rev-vdW-DF2 predicts that RuCp2 adsorbed on Ru(10-15) (remark: some starts fell apart, so it may be short-lived) has an adsorption-induced change in zero-point energy of -0.23 eV, a total net Bader charge summed over the adsorbate atoms of -0.65 e, a ΔWF on adsorption, 1.69 nm² per adsorbate of -0.59 eV and an ω_max of the adsorbate (harmonic) of 3119 cm^-1.
rev-vdW-DF2 gives H2O adsorbed on the Mo (110) facet an adsorption-induced change in zero-point energy of 0.07 eV, a total net Bader charge summed over the adsorbate atoms of -0.02 e, a ΔWF on adsorption, 1.12 nm² per adsorbate of -0.47 eV and an ω_max of the adsorbate (harmonic) of 3614 cm^-1.
rev-vdW-DF2 gives SiHF3 on Si-terminated tetragonal MoSi2(112) an adsorption-induced change in zero-point energy of 0.01 eV, a total net Bader charge summed over the adsorbate atoms of -0.05 e, a ΔWF on adsorption, 1.24 nm² per adsorbate of 0.27 eV and an ω_max of the adsorbate (harmonic) of 2269 cm^-1.
rev-vdW-DF2 predicts that CH3CH(CH3)CH3/NiAl(110) with mixed Al/Ni termination has an adsorption-induced change in zero-point energy of -0.01 eV, a total net Bader charge summed over the adsorbate atoms of -0.06 e, a ΔWF on adsorption, 0.94 nm² per adsorbate of -0.20 eV and an ω_max of the adsorbate (harmonic) of 2988 cm^-1.
rev-vdW-DF2 gives OCHNCO adsorbed on the Cu (111) facet an adsorption-induced change in zero-point energy of 0 eV, a total net Bader charge summed over the adsorbate atoms of -0.77 e, a ΔWF on adsorption, 0.9 nm² per adsorbate of 0.13 eV and an ω_max of the adsorbate (harmonic) of 2974 cm^-1.
rev-vdW-DF2 predicts that SiF2I2 adspecies on the Si termination of Mo3Si(110) (remark: some starts fell apart, so it may be short-lived) has an adsorption-induced change in zero-point energy of -0.01 eV, a total net Bader charge summed over the adsorbate atoms of -0.61 e, a ΔWF on adsorption, 1.35 nm² per adsorbate of 0.54 eV and an ω_max of the adsorbate (harmonic) of 871 cm^-1.
rev-vdW-DF2 predicts that CH3F/IrAl(110) with mixed Al/Ir termination has an adsorption-induced change in zero-point energy of 0.03 eV, a total net Bader charge summed over the adsorbate atoms of -0.09 e, a ΔWF on adsorption, 1.02 nm² per adsorbate of -0.75 eV and an ω_max of the adsorbate (harmonic) of 3082 cm^-1.
rev-vdW-DF2 gives IrF3 adsorbed on the Ir (211) facet (remark: some starts fell apart, so it may be short-lived) an adsorption-induced change in zero-point energy of 0.03 eV, a total net Bader charge summed over the adsorbate atoms of -0.73 e, a ΔWF on adsorption, 1.09 nm² per adsorbate of 0.63 eV and an ω_max of the adsorbate (harmonic) of 587 cm^-1.